Simulation summary

[r2SCAN] m-zirconium(IV) oxide, P-on-O substitution (P_O), Wyckoff 4e, neighbour shell 3 × Zr + 1 × O, d_avg = 2.21 Å: distance between P and its nearest neighbor Zr in the -1 charge state = 2.40 Å, off-center displacement of P (charge state -1) = 0.92 Å